Ag2F5 (C2/m, monoclinic) was studied in r²SCAN, where its electron density-of-states effective mass equals 3.8 m_e, its N_c at room temperature equals 1.9e+20 per cm³, its E(next same-spin CB) − E(lowest CB) equals 0.31 eV, its effective mass of holes equals 1.3 m_e, its DOS effective mass m*_DOS (holes) equals 3.6 m_e and its effective density of states for holes at room temperature equals 1.7e+20 per cm³.
RbRhSe2 (R-3m, rhombohedral) was studied in r²SCAN, where its electron density-of-states effective mass equals 1.2 m_e, its N_c at room temperature equals 3.4e+19 per cm³, its E_CB2 − E_CB1 equals 1.03 eV, its effective mass of holes equals 1.2 m_e, its DOS effective mass m*_DOS (holes) equals 5.0 m_e and its effective density of states for holes at room temperature equals 2.8e+20 per cm³.
C11H15ClN4 (P21) was studied in r2SCAN+rVV10, where its electron density-of-states effective mass equals 8.4 m_e, its N_c at room temperature equals 6.1e+20 per cm³, its E_CB2 − E_CB1 equals 0.00 eV, its effective mass of holes equals 18 m_e, its DOS effective mass m*_DOS (holes) equals 12 m_e and its effective density of states for holes at room temperature equals 1e+21 per cm³.
Within r2SCAN+rVV10, CsHgPuS3 (Cmcm, orthorhombic) is found to have an electron density-of-states effective mass of 4.9 m_e, a N_c at room temperature of 2.7e+20 per cm³, an E(next same-spin CB) − E(lowest CB) of 0.07 eV, an absolute energy difference between the majority- and minority-spin conduction band edges of 0.29 eV, an effective mass of holes of 3.1 m_e and a DOS effective mass m*_DOS (holes) of 2.3 m_e.
CsFeSbCl6 (C2, monoclinic) was studied in r2SCAN+U+rVV10, where its electron density-of-states effective mass equals 11 m_e, its N_c at room temperature equals 9e+20 per cm³, its E(next same-spin CB) − E(lowest CB) equals 0.13 eV, its absolute energy difference between the majority- and minority-spin conduction band edges equals 0.41 eV, its effective mass of holes equals 4.1 m_e and its DOS effective mass m*_DOS (holes) equals 2.7 m_e.
Tl2ThSnTe4 (P2/m, monoclinic) was studied in r2SCAN+rVV10, where its electron density-of-states effective mass equals 3.2 m_e, its N_c at room temperature equals 1.5e+20 per cm³, its E_CB2 − E_CB1 equals 0.14 eV, its effective mass of holes equals 0.28 m_e, its DOS effective mass m*_DOS (holes) equals 0.35 m_e and its effective density of states for holes at room temperature equals 5.3e+18 per cm³.
CsLiPbS2 (C2/m, monoclinic) was studied in r2SCAN+rVV10, where its electron density-of-states effective mass equals 0.72 m_e, its N_c at room temperature equals 1.5e+19 per cm³, its E_CB2 − E_CB1 equals 0.38 eV, its effective mass of holes equals 2.5 m_e, its DOS effective mass m*_DOS (holes) equals 5.8 m_e and its effective density of states for holes at room temperature equals 3.5e+20 per cm³.
K7SrBi2B15O30 (R32, rhombohedral) was studied in r²SCAN, where its electron density-of-states effective mass equals 0.84 m_e, its N_c at room temperature equals 1.9e+19 per cm³, its E_CB2 − E_CB1 equals 0.71 eV, its effective mass of holes equals 1.5 m_e, its DOS effective mass m*_DOS (holes) equals 1.6 m_e and its effective density of states for holes at room temperature equals 5.3e+19 per cm³.
PbAl2(SeO3)4 (P1, triclinic) was studied in r²SCAN, where its electron density-of-states effective mass equals 2.8 m_e, its N_c at room temperature equals 1.2e+20 per cm³, its E_CB2 − E_CB1 equals 0.34 eV, its effective mass of holes equals 3.4 m_e, its DOS effective mass m*_DOS (holes) equals 3.7 m_e and its effective density of states for holes at room temperature equals 1.8e+20 per cm³.
HfGeS3 (Pnma) was studied in r2SCAN+rVV10, where its electron density-of-states effective mass equals 1.6 m_e, its N_c at room temperature equals 5.3e+19 per cm³, its E_CB2 − E_CB1 equals 0.00 eV, its effective mass of holes equals 1.1 m_e, its DOS effective mass m*_DOS (holes) equals 1.8 m_e and its effective density of states for holes at room temperature equals 6.3e+19 per cm³.
Within r2SCAN+rVV10, C13H18N4O3 (C2/c) is found to have an electron density-of-states effective mass of 5.1 m_e, a N_c at room temperature of 2.9e+20 per cm³, an E_CB2 − E_CB1 of 0.03 eV, an effective mass of holes of 4.9 m_e, a DOS effective mass m*_DOS (holes) of 9.6 m_e and an effective density of states for holes at room temperature of 7.5e+20 per cm³.
ZnSiAsP (Cc, monoclinic) was studied in r²SCAN, where its electron density-of-states effective mass equals 0.50 m_e, its N_c at room temperature equals 8.7e+18 per cm³, its E_CB2 − E_CB1 equals 0.30 eV, its effective mass of holes equals 0.36 m_e, its DOS effective mass m*_DOS (holes) equals 0.42 m_e and its effective density of states for holes at room temperature equals 6.8e+18 per cm³.